## orthorhombic In$_{3}$Sn (Cmmm), substitutional Zn on the In site (ZnIn) (next to 10 In and 2 Sn), 1 of 24 replaced
DFT (r2SCAN) results
remark: doubtful
density of states within about 0.4 eV of the Fermi level: 0.416 states/eV per atom